First-principles data

According to rev-vdW-DF2, Si2H6_ad on the mixed Co–Si termination of CoSi(100) already covered by Si adatoms at an areal density of 13.7 nm⁻² (surface cell area 1.17 nm²) has a Si-H bond length within the adsorbate of 1.50 Å and a Si-Si bond length within the adsorbate of 2.35 Å.